DFT results

gas-phase reaction Ti(OMe)3(SMe) → Ti(OMe)3 + SMe by a collision-limit estimate on ωB97M-V//PBE0-D3(BJ) (remark: not checked against measurements) → upper bound on log10(k∞/s⁻¹) at 200 °C -10.1, upper bound on log10(k∞/s⁻¹) at 300 °C -5.0, upper bound on log10(k∞/s⁻¹) at 400 °C -1.4
hydroxylated MgO(111), with 13.1 bridging OH per nm², recoil ejection of H from the surface, kick along the outward normal to the H atom, which has 1 H-O bond to the surface and is outermost, 0.91 nm² cell at 0 K by r2SCAN molecular dynamics (remark: not checked against measurements) → outward kinetic energy of escaped hydrogen (estimated, 5.644 eV recoil) 0.09 eV, outward kinetic energy of escaped hydrogen (estimated, 7.775 eV recoil) 2.34 eV
a-Si3N4 surface model with NH2 and NH terminations (areal densities of 4.3 and 4.3 nm⁻², respectively), band of the Si-N stretch of NH2 bonded to Si (mixed with the motion of the slab's own bonds; the higher in wavenumber of 2 such; 4 modes per cell) at the reacting site before the step N-H* + SiMe3(NMe2) → N-SiMe3* + HNMe2, slab model with a cell area of 1.2 nm² by r2SCAN+rVV10 (remark: not checked against measurements; one small patch, and a learned potential made the glass) → out-of-plane IR intensity per cell 74 km/mol
clean Ir(111) single-crystal surface, ordered monolayer of the phosphonic acid C2H7O3P (R-PO(OH)2 → RPO3H* + ½ H2, R = ethyl) by optB88-vdW on rev-vdW-DF2 geometries (remark: not checked against measurements; a thicker slab probably binds a little more strongly; a small difference, which magnifies errors) → incremental reaction energy per added molecule (3.93 → 4.49 nm⁻², negative if exothermic) -1.1 eV, incremental reaction energy per added molecule (4.49 → 5.24 nm⁻², negative if exothermic) -1.3 eV
Pca2₁ Hf0.5Zr0.5O2 with 3.12% Ba on cation sites, compensated by vacancies on 1.56% of O sites, (001) film, biaxial strain ε = -3%, one Zr16Hf15BaO63 quasirandom cell, lowest-lying unconstrained +P to −P path found, 32 f.u. by LDA (remark: not checked against measurements; the path passes a structure below both polar states) → activation barrier for ferroelectric switching 25.4 meV per formula unit
the reaction HCHO* → CH2* + O* on Mo(110) precovered with 2.3 (Cp) per nm², 1.75 nm² cell by RPBE//rev-vdW-DF2 (remark: not checked against measurements) → surface reaction energy ΔE, each adsorbate in its own cell -1.44 eV
Pca2₁ HfO2 with 6.25% Ca on cation sites, compensated by vacancies on 3.12% of O sites, on a (001) polar-phase template at +2% epitaxial strain, in its own energetically favored orientation, one Hf30Ca2O62 quasirandom configuration by r2SCAN+rVV10 (remark: not checked against measurements) → calculated band gap Eg (counting any defect levels) 4.02 eV
uncovered (111) face of platinum, F atom (bonded to Pt of the surface; one of 2 alike) of reacted F2 (split into 2 × F (on Pt)), at a coverage of 0.94/nm² by r2SCAN ΔSCF on r2SCAN+rVV10 geometries (remark: not checked against measurements; other products may be lower) → F 1s XPS BE shift (ref. F bonded to F in F2 gas, adsorbate-free surface WF added) -9.70 eV, F 1s XPS shift, initial-state part (ref. F bonded to F in F2 gas, Φ of adsorbate-free surface added) -4.37 eV, screening contribution to the F 1s binding energy shift vs. F bonded to F in gaseous F2 (adsorbate-free surface work function added) -5.33 eV